Computed values

Q: What does DFT-HSE06 give for Nb8Fe (Fmmm)?
A: The density of states within about 0.2 eV of the Fermi energy is 0.796 states/eV per atom.

Task: estimate the DFT-r2SCAN result for a Se_S^{0} center in ordered CdS0.5Se0.5 (I-42d) (40-atom cell, chemical potentials of the pure elements).
Answer: formation energy E_f 0.1 eV

Q: What does vdW-DF2 give for a V_Mn^{0} center (site 1 of 5) in TiMn3 (P3m1) (36-atom supercell)?
A: The density of states within about 0.4 eV of the Fermi energy is 1.305 states/eV per atom, the spin polarization near EF is 0.33 %, the total spin moment per cell is 5.501 Bohr magnetons and the maximum local spin moment is 2.450 Bohr magnetons.

Q: What does DFT-r2SCAN give for the (11-20) surface of NbW4Mo (P3m1) (6.7 Å film)?
A: The avg. NN distance rNN is 2.687 Å, the extent of the slab's atomic coordinates along the surface normal is 4.657 Å and the shortest interatomic contact is 2.668 Å.

Task: estimate the DFT-r2SCAN result for Pd substituting for Ge (site 1 of 2) in Ge (P43212) (1 in 48).
Answer: substitutional energy 0.8 eV

Task: estimate the optB88-vdW result for a C_i^{0} center in ZrNiSi (Imm2) (24-atom supercell).
Answer: density of states within about 0.4 eV of the Fermi energy 0.549 states/eV per atom

Task: estimate the DFT-PBEsol result for the (010) surface plane of KTl2Br3 (Immm) (13.1-Å-thick slab).
Answer: E_vac − E_CBM 2.4 eV

Task: estimate the DFT-r2SCAN result for the (100) surface of K2CdGeO4 (I-4) (5.9 Å film).
Answer: avg. NN distance rNN 2.035 Å, extent of the slab's atomic coordinates along the surface normal 4.607 Å and shortest interatomic contact 1.755 Å

Task: estimate the HISS result for CuIn3As2Te2 (P-4m2).
Answer: computed largest energy gap near the Fermi level 0.904 eV and computed energy gap between occupied and unoccupied states 0.904 eV

Q: What does DFT (LDA) give for HfSnTe4 (P3m1)?
A: The density of states within about 0.4 eV of the Fermi energy is 0.393 states/eV per atom.

Task: estimate the DFT-HSE06 result for the (010) surface plane of CsZnInP2 (C2/m) (8.3-Å-thick slab).
Answer: ionization potential 4.0 eV

Q: What does DFT-r2SCAN give for a V_Al^{0} center in LiAlSe2 (I-42d) (32-atom cell, chemical potentials of the pure elements)?
A: The formation energy E_f is 5.5 eV.